Simulation summary

trigonal NaInThCl6 [No. 163] / HSE / calculated electronic band gap: 4.32 eV
La2MgGa7 [P-4m2] / r²SCAN / Drude plasma energy ħΩ_p: 4.19 eV / root-mean-square Fermi velocity: 5.32 ×10⁵ m/s / product of resistivity and mean free path: 16.8 ×10⁻¹⁶ Ω m² / smallest principal plasma frequency: 4.10 eV / maximum plasma frequency: 4.22 eV / ρλ product along the best axis: 15.4 ×10⁻¹⁶ Ω m²
orthorhombic Zr2AlSi2 [No. 71] / r²SCAN / mean Bader atomic volume of zirconium: 15.0 Å3 / mean Bader atomic volume of aluminum: 10.6 Å3 / mean Bader atomic volume of silicon: 22.6 Å3
Ti4Ga5Al [P4/m] / r²SCAN / ρλ product along the least favorable axis: 17.6 ×10⁻¹⁶ Ω m²
Rb2MgZn2S4 [C2/m] / r²SCAN / enthalpy of formation: -1.28 eV per atom
trigonal BaSrPd2Ga2 [No. 164] / r²SCAN / ε2^inter(3 eV): 5.7 / ε2^inter(5 eV): 2.6
trigonal AgScSe2 [No. 164] / HSE / calculated electronic band gap: 1.52 eV
cubic Ti3PtAl2C [No. 227] / r²SCAN / number of electrons in occupied 3d states per Ti atom: 2.8 / centre of gravity of the occupied Ti 3d states with respect to the Fermi energy: -1.84 eV / number of electrons in occupied 5d states per Pt atom: 9.0 / centre of gravity of the occupied Pt 5d states with respect to the Fermi energy: -4.45 eV / number of electrons in occupied 3p states per Al atom: 2.5 / centre of gravity of the occupied Al 3p states with respect to the Fermi energy: -3.27 eV
monoclinic Ca5AgO6 [No. 12] / r²SCAN / me* (DOS): 22 m_0 / CB effective density of states at 300 K: 2.7e+21 cm^-3 / energy difference from the first conduction band to the next with the same spin: 3.12 eV / effective mass of holes: 2.3 m_0 / mh* (DOS): 8.1 m_0 / valence band effective density of states Nv at 300 K: 5.8e+20 cm^-3
NiPdP [P-62m] / r²SCAN / electric field gradient Vzz at Ni: -1.38 ×10²¹ V/m² / EFG asymmetry parameter η at the Ni site: 0.33 / Ni NQCC (absolute value): 5.39 MHz / max. NQR freq. (Ni): 2.74 MHz
tetragonal Cu2CoGeS4 [No. 121] / HSE / calculated electronic band gap: 1.89 eV
Cs3US4 [P2/c] / r²SCAN+rVV10 / cell volume per atom: 34.6 Å^3/atom